First-principles data

r2SCAN meta-GGA gives RbAuSn3(101) surface in No. 107 a surface energy σ of 0.4 J m-2. r2SCAN meta-GGA gives the (110) surface of W2Mo3 in I4/mmm a surface energy σ of 3.2 J m-2. r2SCAN meta-GGA predicts that Ba4Ag3In(001) surface in No. 6 has a surface energy σ of 0.5 J m-2. r2SCAN+rVV10 gives the (201) surface of LaIr2Ge2 in P4/nmm a surface energy σ of 1.7 J m-2. r2SCAN+rVV10 gives Cd3ZnSe4(110) surface in No. 215 a surface energy σ of 0.5 J m-2. r2SCAN meta-GGA predicts that the (112) surface of U4Ni2C5 in Pmmm has a surface energy σ of 1.6 J m-2. r2SCAN meta-GGA gives Tl2SiSe3(01-1) surface in No. 2 a surface energy σ of 0.1 J m-2. r2SCAN meta-GGA predicts that Ga3AlO6(010) surface in No. 2 has a surface energy σ of 0.8 J m-2. r2SCAN+rVV10 predicts that B2 TiIr(110) surface has a surface energy σ of 1.8 J m-2. r2SCAN meta-GGA gives orthorhombic NdFeO3(100) surface a surface energy σ of 1.2 J m-2. r2SCAN+rVV10 gives the (331) surface of Ti2MoIr in Fm-3m a surface energy σ of 3.2 J m-2. r2SCAN meta-GGA predicts that the (112) surface of Mn6AlGe in P4/mmm has a surface energy σ of 1.4 J m-2. r2SCAN meta-GGA predicts that Nb2B3(010) surface in No. 63 has a surface energy σ of 3.1 J m-2. r2SCAN+rVV10 predicts that the (201) surface of LaPt3As in P4/nmm has a surface energy σ of 1.2 J m-2. r2SCAN meta-GGA gives ZrGa2-type TiAl2(100) surface a surface energy σ of 1.9 J m-2. r2SCAN+U predicts that LiFeSi3O8(01-1) surface in No. 2 has a surface energy σ of 0.9 J m-2. r2SCAN meta-GGA predicts that the (10-10) surface of Zr3N in P6322 has a surface energy σ of 2.0 J m-2. r2SCAN meta-GGA gives the (22-1) surface of BeSnAsP in Cc (remark: may be polar) a surface energy σ of 1.0 J m-2. r2SCAN meta-GGA gives LuAlO3(21-30) surface in No. 185 a surface energy σ of 1.2 J m-2. r2SCAN+rVV10 predicts that RhCd12As23(01-1) surface in No. 1 has a surface energy σ of 0.7 J m-2. r2SCAN+rVV10 predicts that Zn3Se2S(310) surface in No. 36 has a surface energy σ of 0.6 J m-2. r2SCAN+rVV10 predicts that Li2BaAu3(10-10) surface in No. 191 has a surface energy σ of 0.8 J m-2. r2SCAN meta-GGA predicts that CaAg16Cd7Si8S32(010) surface in No. 8 has a surface energy σ of 0.5 J m-2. r2SCAN meta-GGA predicts that Mn5Si(010) surface in No. 12 has a surface energy σ of 1.7 J m-2. r2SCAN meta-GGA gives Y6Mg5Sn(150) surface in No. 65 a surface energy σ of 1.1 J m-2. r2SCAN meta-GGA gives SrMg4Ag(211) surface in No. 51 a surface energy σ of 0.7 J m-2. r2SCAN+rVV10 predicts that InGa3Se4(11-20) surface in No. 186 has a surface energy σ of 0.8 J m-2. r2SCAN+rVV10 predicts that the (110) surface of chalcopyrite NaPN2 in I-42d has a surface energy σ of 1.7 J m-2. r2SCAN+rVV10 gives CsGaS2-mC16(010) surface a surface energy σ of 0.2 J m-2. r2SCAN+rVV10 gives the (221) face of BiMg2O2(PO4) in No. 63 a surface energy σ of 1.0 J m-2. r2SCAN meta-GGA gives SrRu4Sb12(100) surface in No. 204 a surface energy σ of 0.8 J m-2. r2SCAN meta-GGA gives the (0001) surface of GaCrO3 in R-3 a surface energy σ of 1.2 J m-2.